First-principles data

(11-20) PtY2Te surface [R-3m], film thickness 6.1 Å by r²SCAN → mean distance to the nearest neighbour 2.833 Å, distance between the film's outermost nuclei 4.607 Å, shortest distance between two atoms 2.685 Å
CaAgGe2 [P21/m], (010) surface, 4.2 Å film by r²SCAN → surface energy 0.85 J/m²
YRh4Ga2Al [R-3m], neutral Rh vacancy (11-fold site), 32-atom cell, from the pure elements by r2SCAN+SOC → defect formation energy 1.01 eV
trigonal Se [P3121], Ag substituting for Se, 5.56% Ag by HSE06+D3(BJ) (remark: doubtful: a missing or small moment may come from starting with too little spin, or none) → calculated gap between filled and empty levels 0.000 eV